Simulation summary

Within DFT (LDA), a sheet of SbBO3 (P-1) (2 layers) is found to have a conduction-band effective mass of 1.35 m0. Within MS2, Ge1 S1 Se1 Sn1 (P2$_1$/m, #11) (remark: doubtful) is found to have a conduction-band effective mass of 0.34 m0. Ca4BiTe2Br (I4/mmm) was studied in DFT-PBEsol (remark: doubtful), where its conduction-band effective mass equals 0.35 m0. Within WC, SrGeF (R-3m) is found to have a conduction-band effective mass of 0.07 m0. Within HISS+SOC, Li2 Na2 Pb1 Sb2 (R$\bar{3}$m, #166) is found to have a conduction-band effective mass of 0.30 m0. Ca1 O4 Sr3 (Pm$\bar{3}$m, #221) was studied in SCAN+rVV10, where its conduction-band effective mass equals 0.52 m0. Au1 I7 Pb2 (P$\bar{1}$, #2) was studied in DFT-r2SCAN (remark: doubtful), where its conduction-band effective mass equals 0.78 m0. A sheet of Mg2Al2Se3Te2 (P-3m1) (1 layer) was studied in PBEsol+D3(BJ), where its conduction-band effective mass equals 0.26 m0. Cs1 S1 (P$\bar{6}$2m, #189) was studied in TPSS, where its conduction-band effective mass equals 0.62 m0. Within DFT-r2SCAN, Hg2 Se5 Zn3 (Imm2, #44) is found to have a conduction-band effective mass of 0.06 m0. As1 Au2 Rb1 S4 (I222, #23) was studied in DFT-PBEsol (remark: doubtful), where its conduction-band effective mass equals 1.58 m0. As1 Mg1 Rb1 (P4/nmm, #129) was studied in DFT-PBEsol, where its conduction-band effective mass equals 0.13 m0. Ga4 S1 Se3 Te2 (Cm, #8) was studied in DFT-r2SCAN, where its conduction-band effective mass equals 0.38 m0. When AlAs (zincblende, F-43m) is measured, the electron mass is 0.35 m_e (300 K). Within DFT (LDA), wurtzite AlAs (remark: doubtful) is found to have a conduction-band effective mass of 0.29 m0. Br1 I2 Li3 (Imm2, #44) was studied in r2SCAN+rVV10, where its conduction-band effective mass equals 0.37 m0. Bi2 S1 Sb2 Te5 (Cm, #8) was studied in r2SCAN+D3(BJ), where its conduction-band effective mass equals 0.13 m0. Cs2MgCdSbAs (I212121) was studied in DFT-PBEsol, where its conduction-band effective mass equals 0.17 m0. Within GLLB-SC, HgMg2S2Se (Cm) is found to have a conduction-band effective mass of 0.18 m0. Mg1 Se2 Zr1 (P6$_3$/mmc, #194) was studied in DFT-HSE06, where its conduction-band effective mass equals 0.54 m0. A 2D sheet of Hf1 S4 Sn1 (C2/c, #15) (2 monolayers) was studied in rVV10, where its conduction-band effective mass equals 0.51 m0. F2 O6 P2 Te1 (P$\bar{3}$, #147) was studied in HLE16 (remark: doubtful), where its conduction-band effective mass equals 1.92 m0. Ag1 Au1 Cl4 Cs2 F2 (Fmmm, #69) was studied in AM05, where its conduction-band effective mass equals 0.93 m0. Ca3 S1 Si1 (Imma, #74) was studied in mBJ, where its conduction-band effective mass equals 0.81 m0. A 2D sheet of S2 Zr1 (R$\bar{3}$m, #166) (5 monolayers) was studied in optB86b-vdW, where its conduction-band effective mass equals 0.47 m0.